crystal  space group  case  functional  remark  result
MgNi3B2  P6422  dilute As solute  r2SCAN  it replaces B  solution energy referenced to the solute chemical potential at saturation 1.82 eV; solute misfit volume 14.6 Å³ per solute atom
Ni₂Si  Pnma, No. 62  single strontium impurity atom  r2SCAN  it replaces Si  solution energy referenced to the solute chemical potential at saturation 4.02 eV; solute misfit volume 17.7 Å³ per solute atom
tetragonal FeSi₂  -  single gallium impurity atom  r2SCAN  it replaces Si  solution energy referenced to the solute chemical potential at saturation 0.03 eV; solute misfit volume 2.6 Å³ per solute atom
Ir₂Si  Pnma, No. 62  single sulfur impurity atom  r2SCAN  it replaces Si  solution energy referenced to the solute chemical potential at saturation 2.41 eV; solute misfit volume 2.0 Å³ per solute atom
WCoP  Pnma, No. 62  single manganese impurity atom  r2SCAN  it replaces W  solution energy referenced to the solute chemical potential at saturation 0.14 eV; solute misfit volume -0.8 Å³ per solute atom; solute magnetic moment 3.5 Bohr magnetons
eta-AuSn4  Ccce  dilute In solute  r2SCAN  it replaces Sn  solution energy referenced to the solute chemical potential at saturation 0.02 eV; solute misfit volume -1.1 Å³ per solute atom
SrIn₄  I4/mmm, No. 139  single silicon impurity atom  r2SCAN  it replaces In  solution energy referenced to the solute chemical potential at saturation 0.76 eV; solute misfit volume -9.7 Å³ per solute atom
Ta₂N  P3̄1m, No. 162  dilute substitutional B on the N site  r2SCAN  -  solution energy referenced to the solute chemical potential at saturation 0.09 eV; solute misfit volume 3.3 Å³ per solute atom
SrAl₄  I4/mmm, No. 139  single copper impurity atom  r2SCAN  it replaces Al  solution energy referenced to the solute chemical potential at saturation -0.08 eV; solute misfit volume -11.1 Å³ per solute atom; strongest solute–vacancy binding energy among neighboring sites -0.21 eV
ScRh₆P₄  P6̄, No. 174  single yttrium impurity atom  r2SCAN  it replaces Sc  solution energy referenced to the solute chemical potential at saturation 0.02 eV; solute misfit volume 2.8 Å³ per solute atom
tetragonal Nb₅Ge₃  -  single yttrium impurity atom  r2SCAN  it replaces Nb  solution energy referenced to the solute chemical potential at saturation 1.48 eV; solute misfit volume 9.4 Å³ per solute atom
B2 CoAl  Pm3̄m, No. 221  single manganese impurity atom  r2SCAN  it replaces Al  solution energy referenced to the solute chemical potential at saturation 0.39 eV; solute misfit volume 0.9 Å³ per solute atom; solute magnetic moment 3.4 Bohr magnetons